Computed values

| crystal | functional | result |
|---|---|---|
| interface between Rh2Si and BAs(110) | r²SCAN | interfacial energy per unit area (γ_int) 1.44 J/m2 |
| interface between Sr5Si3 and Si(110) | r²SCAN | interfacial energy per unit area (γ_int) 0.580 J/m2 |
| interface between Ti5Si3 and Si(001), with W segregated at the interface | r²SCAN | interfacial energy per unit area (γ_int) 0.835 J/m2 |
| interface between Rh2Si and InP(110) | r²SCAN | interfacial energy per unit area (γ_int) 0.869 J/m2 |
| interface between Zr and GaSb(001) | r²SCAN | interfacial energy per unit area (γ_int) -0.777 J/m2 |
| Y3Si5 on GaAs(001) | r²SCAN | interfacial energy per unit area (γ_int) -0.290 J/m2 |
| Pt on AlAs(001) | r²SCAN | interfacial energy per unit area (γ_int) -1.58 J/m2 |
| WGe2 on Ge(110) | r²SCAN | interfacial energy per unit area (γ_int) 1.02 J/m2 |
| interface between Ga and InP(001) | r²SCAN | interfacial energy per unit area (γ_int) 0.342 J/m2 |
| interface between Gd3Si5 and InGaP2(001) | r²SCAN | interfacial energy per unit area (γ_int) -0.331 J/m2 |
| interface between LaSi and AlGaAs2(001) | r²SCAN | interfacial energy per unit area (γ_int) -0.463 J/m2 |
| interface between NiGa and ZnSe(001) | r²SCAN | interfacial energy per unit area (γ_int) 0.964 J/m2 |
| interface between RhGe and Ge(110) | r²SCAN | interfacial energy per unit area (γ_int) 0.964 J/m2 |
| Re on InP(110) | r²SCAN | interfacial energy per unit area (γ_int) 1.10 J/m2 |
| interface between Cr3Si and AlGaSb2(110) | r²SCAN | interfacial energy per unit area (γ_int) 1.87 J/m2 |
| interface between Ti3SiC2 and CdZnTe2(001) | r²SCAN | interfacial energy per unit area (γ_int) -0.783 J/m2 |
| interface between Ru and Cd2SeTe(110) | r²SCAN | interfacial energy per unit area (γ_int) 1.69 J/m2 |
| interface between CaSi and CdTe(001) | r²SCAN | interfacial energy per unit area (γ_int) -0.738 J/m2 |
| interface between Rh and InAlAs2(110) | r²SCAN | interfacial energy per unit area (γ_int) 0.0417 J/m2 |
| interface between NbSi2 and CdS(0001) | r²SCAN | interfacial energy per unit area (γ_int) 1.52 J/m2 |
| interface between Ca5Si3 and Ge(001) | r²SCAN | interfacial energy per unit area (γ_int) -0.126 J/m2 |
| interface between IrSi and ZnS(001) | r²SCAN | interfacial energy per unit area (γ_int) 1.86 J/m2 |
| silver–copper interface | r²SCAN | specific interface energy σ_int 0.433 J/m2; work of separation W_sep 2.04 J/m2 |
| interface between NiGa and Si(001) | r²SCAN | interfacial energy per unit area (γ_int) 0.524 J/m2 |